First-principles data

formula & space group & system & method & computed smallest direct gap [eV] \\
\hline
Ra2PbTeO6 & Fm-3m & (110) surface, 12.3 Å film & HSE06 & 3.067 \\